We ran rMS-RPBEl on a VPt4(110) slab (I4/m) (8.7 Å film) (remark: doubtful: it includes the strain energy of another functional's geometry) and found that its surface energy γ is 2.3 J m-2.
When an InCu3Au4Sn4(100) slab (C2/m) (13.2 Å film) is calculated with rev-vdW-DF2 (remark: doubtful: it includes the strain energy of another functional's geometry), the surface energy γ is 0.6 J m-2.
When an orthorhombic calcium metaplumbate(001) slab (5.7 Å film) is calculated with DFT (PBEsol), the surface energy γ is 0.9 J m-2.
When the (110) surface of VWGeSi3 (P4mm) (4.5 Å film) is calculated with hybrid DFT (HSE06) (remark: doubtful: it includes the strain energy of another functional's geometry), the surface energy γ is 2.1 J m-2.
We ran DFT (PBEsol) on the (100) facet of hashemite (barium chromate) (4.5 Å film) and found that its surface energy γ is 0.4 J m-2.
When a L12 TiIr3(111) slab (6.6 Å film) is calculated with r²SCAN+rVV10, the surface energy γ is 3.1 J m-2.
When a MoRu2Al(110) slab (P4/mmm) (4.2 Å film) is calculated with r²SCAN+SOC (remark: doubtful: it includes the strain energy of another functional's geometry), the surface energy γ is 2.5 J m-2.
We ran DFT (PBEsol) on a ZrTaCoSi2(100) slab (I-4m2) (7.5 Å film) and found that its surface energy γ is 2.1 J m-2.
When a ScIn3S6(010) slab (P21/m) (3.8 Å film) is calculated with PET-OMat-S (machine-learned potential), the surface energy γ is 0.1 J m-2.
When a Eu2O2S(10-11) slab (P-3m1) (11.9 Å film) is calculated with DFT (LDA) (remark: doubtful: it includes the strain energy of another functional's geometry), the surface energy γ is 1.5 J m-2.
We ran DFT (LDA) on the (100) surface of PtSnTe (Pca21) (13.0 Å film) (remark: doubtful: it includes the strain energy of another functional's geometry) and found that its surface energy γ is 1.0 J m-2.
We ran vdW-DF-cx on a NiCu(001) slab (C2/m) (12.7 Å film) (remark: doubtful: it includes the strain energy of another functional's geometry) and found that its surface energy γ is 2.6 J m-2.
We ran DFT (PBEsol) on a CdHg4Se4Te(100) slab (I-4m2) (8.8 Å film) and found that its surface energy γ is 0.2 J m-2.
When a ZrTaO4(001) slab (P21/c) (5.3 Å film) is calculated with DFT (PBEsol), the surface energy γ is 1.2 J m-2.
We ran hybrid DFT (HSE06) on a GaAl4P4As(100) slab (Imm2) (5.8 Å film) and found that its surface energy γ is 1.0 J m-2.
When the (111) surface of Co (Fm-3m) (6.0 Å film) is calculated with DFT (PBEsol), the surface energy γ is 2.5 J m-2. As measured, Co (Fm-3m) has a mean surface energy of 2.282 J/m² (high temperature, near melting point).
When the (010) surface of MgCdSSe (Pmc21) (21.5 Å film) is calculated with DFT (r2SCAN), the surface energy γ is 0.4 J m-2.
We ran DFT (PBEsol) on a MgPbF6(11-20) slab (R-3) (10.6 Å film) and found that its surface energy γ is 0.6 J m-2.
We ran DFT (r2SCAN) on a Ba3Sr2Pd(100) slab (Immm) (8.7 Å film) and found that its surface energy γ is 0.4 J m-2.
We ran r²SCAN+rVV10 on the (11-20) surface of MoRu4Co (P-6m2) (5.4 Å film) (remark: doubtful: it includes the strain energy of another functional's geometry) and found that its surface energy γ is 3.4 J m-2.
When the (101) surface of Nb5S4 (I4/m) (6.2 Å film) is calculated with PET-MAD-S 1.6 (machine-learned potential), the surface energy γ is 1.5 J m-2.
We ran MACE-MPA-0 (machine-learned potential) on the (010) surface of SrSnS2 (Cm) (8.8 Å film) and found that its surface energy γ is 0.3 J m-2.
We ran DFT (PBEsol) on a MoPd3(11-20) slab (R-3m) (11.0 Å film) and found that its surface energy γ is 2.2 J m-2.
When a Li2BaSiTe4(100) slab (I-42m) (15.0 Å film) is calculated with hybrid DFT (HSE06), the surface energy γ is 0.3 J m-2.
When the (10-10) surface of Ta2NiAl3 (P63/mmc) (4.4 Å film) is calculated with DFT (LDA) (remark: doubtful: it includes the strain energy of another functional's geometry), the surface energy γ is 2.6 J m-2.
When a Zr2AuAg(110) slab (P4/mmm) (8.6 Å film) is calculated with EAM (force field), the surface energy γ is 1.3 J m-2.
We ran DFT (PBEsol) on the (110) surface of Zr4CoPt (P4/mcc) (9.1 Å film) and found that its surface energy γ is 1.8 J m-2.
When a Ta2WMo3N4(110) slab (P4mm) (4.2 Å film) is calculated with DFT (r2SCAN), the surface energy γ is 2.2 J m-2.
When the (100) surface of HfV2P (Cmcm) (8.3 Å film) is calculated with vdW-DF3-opt2 (remark: doubtful: it includes the strain energy of another functional's geometry), the surface energy γ is 2.9 J m-2.
We ran DFT (r2SCAN) on a CsK2AsO4(100) slab (I-42m) (9.6 Å film) and found that its surface energy γ is 0.4 J m-2.
When an Al5P2Sb3(100) slab (I-4m2) (6.2 Å film) is calculated with r²SCAN+rVV10+SOC (remark: doubtful: it includes the strain energy of another functional's geometry), the surface energy γ is 0.9 J m-2.
We ran PET-OMat-S (machine-learned potential) on the (100) surface of Ba2HgAsSb (P21/m) (15.3 Å film) and found that its surface energy γ is 0.2 J m-2.